## Pd6AgSb (P4/mmm), Li substituting for Ag, 1 in 4
r²SCAN results
a-axis lattice constant: 5.574 Å
lattice parameter c: 4.043 Å
doped-site bond distance d_avg, averaged over the 12 nearest neighbours: 2.786 Å
relative change in volume per atom: -0.705 %

## Cu3TiTe3Se (R3m, No. 160), S substituting for Te (STe), on 1 of 12 sublattice sites
r²SCAN results
a-axis lattice constant: 8.252 Å
lattice parameter c: 10.04 Å
doped-site bond distance d_avg, averaged over the 4 nearest neighbours: 2.309 Å
relative change in volume per atom: -1.638 %

## AuRuNb6 (Pm-3, No. 200), Cu substituting for Ru (CuRu), on 1 of 4 sublattice sites
r²SCAN results
a-axis lattice constant: 5.176 Å
doped-site bond distance d_avg, averaged over the 12 nearest neighbours: 2.881 Å
relative change in volume per atom: -0.167 %

## beta-Si3N4, Pt substituting for Si (PtSi), on 1 of 18 sublattice sites
HSE06 results
a-axis lattice constant: 7.563 Å
lattice parameter c: 2.912 Å
doped-site bond distance d_avg, averaged over the 4 nearest neighbours: 1.986 Å
relative change in volume per atom: 1.282 %

## InRh2U2 (P4/mbm, No. 127), Pt substituting for Rh (PtRh), 25% Pt-doped
PBEsol results
a-axis lattice constant: 7.600 Å
lattice parameter c: 3.483 Å
doped-site bond distance d_avg, averaged over the 9 nearest neighbours: 2.906 Å
relative change in volume per atom: 1.690 %

## Ga3PAs2 (P3m1, No. 156)
r²SCAN results
a-axis lattice constant: 3.956 Å
lattice parameter c: 19.37 Å

## Nb, substitutional Ru (RuNb), on 1 of 32 sublattice sites
r²SCAN results
a-axis lattice constant: 3.294 Å
doped-site bond distance d_avg, averaged over the 8 nearest neighbours: 2.794 Å
relative change in volume per atom: -0.900 %

## Sn4Te5 (P-3m1, No. 164), S substituting for Te (STe) (site 1 of 3), 5% S-doped
r2SCAN+rVV10 results
a-axis lattice constant: 4.326 Å
lattice parameter c: 17.45 Å
doped-site bond distance d_avg, averaged over the 6 nearest neighbours: 2.989 Å
relative change in volume per atom: -1.340 %